Simulation summary

When the surface reaction between WCl₅* and AlH₃* giving AlH₃Cl* and WCl₄* on tungsten (110) is calculated with r²SCAN+rVV10//rev-vdW-DF2 (remark: the same calculation in rev-vdW-DF2 missed its lab check; the barrier may be far too high, as the path may not begin at the reactant's lowest pose; only an estimate, as no saddle converged), the activation barrier from the separately adsorbed reactants is 1.22 eV.

When *H₂O₂ + *Cl → *OOH + *HCl on Ni(111) is calculated with optB88-vdW//rev-vdW-DF2 (remark: the same calculation in rev-vdW-DF2 missed its lab check; only an estimate, as no saddle converged; a reactant or product has no intact minimum), the activation barrier from the separately adsorbed reactants is 0.93 eV.

When *HCOOH + *O → *HCOO + *OH on Ru(101̄1) is calculated with rev-vdW-DF2 (remark: this method missed its lab check), the activation barrier from the separately adsorbed reactants is 0.16 eV.

When the surface reaction between N(CH₃)₂* and NH₃* giving HN(CH₃)₂* and NH₂* on molybdenum (111) is calculated with rev-vdW-DF2 (remark: this method missed its lab check), the activation barrier from the separately adsorbed reactants is 0.70 eV.

We ran RPBE//rev-vdW-DF2 on *Rh(CH₂CHCH₂)₂ + *H → *Rh(CH₂CHCH₂) + *CH₃CHCH₂ on Rh(111) (remark: the saddle is only one stage's, and another may be higher; DFT didn't follow the whole path) and found that its activation barrier from the separately adsorbed reactants is 0.78 eV.

When the reaction TaBr5* + Al* → TaBr4* + AlBr* on Al-terminated Al3Ta(110) is calculated with optB88-vdW//rev-vdW-DF2 (remark: the same calculation in rev-vdW-DF2 missed its lab check; the saddle has no imaginary mode on a rigid slab; a lower path, on which other bonds change too, may exist; further bonds break past the saddle), the activation barrier from the separately adsorbed reactants is 0.61 eV.

We ran rev-vdW-DF2 on the reaction Ir(Cp)* + H* → Ir* + CpH* on Ir(111) (remark: this method missed its lab check; the saddle is only one stage's, and another may be higher; DFT didn't follow the whole path) and found that its activation barrier from the separately adsorbed reactants is 2.45 eV.

When the reaction Hf(NH)Cl4* + H* → Hf(NH)Cl3* + HCl* on Hf/N-terminated HfN(100) is calculated with optB88-vdW//rev-vdW-DF2 (remark: the same calculation in rev-vdW-DF2 missed its lab check; the program warned about an electronic state; only an estimate, as no saddle converged; a reactant or product has no intact minimum), the activation barrier from the separately adsorbed reactants is 2.87 eV.

We ran rev-vdW-DF2 on Mo(NH₂)F₃_ads + H_ads → Mo(NH₂)F₂_ads + HF_ads on Mo₂N(001) (β phase, Mo/N-terminated) (remark: this method missed its lab check) and found that its activation barrier from the separately adsorbed reactants is 2.02 eV.

When the surface reaction TiCpCl3(ads) + Al(CH₃)₂Cl(ads) → TiCpCl2(ads) + Al(CH₃)₂Cl₂(ads) on Al-terminated γ-TiAl(110) is calculated with r²SCAN+rVV10//rev-vdW-DF2 (remark: the same calculation in rev-vdW-DF2 missed its lab check; the energy of spin polarization is rev-vdW-DF2's; the program warned about an electronic state; a lower minimum lies just before the saddle; only an estimate, as no saddle converged; the slab's lower magnetic state isn't used; further bonds break past the saddle), the activation barrier from the separately adsorbed reactants is 0.10 eV.

We ran rev-vdW-DF2 on the reaction Ta(CH3)3Cl2* + H* → Ta(CH3)2Cl2* + CH4* on N-terminated ε-TaN(10-11) (remark: this method missed its lab check; a lower path, on which other bonds change too, may exist; a much lower path may exist) and found that its activation barrier from the separately adsorbed reactants is 1.71 eV.

When the reaction TiHCl3* + H* → TiCl3* + H2* on Al-terminated Al3Ti(110) is calculated with r²SCAN+rVV10//rev-vdW-DF2 (remark: the same calculation in rev-vdW-DF2 missed its lab check; the saddle is only one stage's, and another may be higher; DFT didn't follow the whole path), the activation barrier from the separately adsorbed reactants is 0.93 eV.

We ran rev-vdW-DF2 on *H₂O + *Cl → *HCl + *OH on Cu(111) (remark: this method missed its lab check) and found that its activation barrier from the separately adsorbed reactants is 1.14 eV.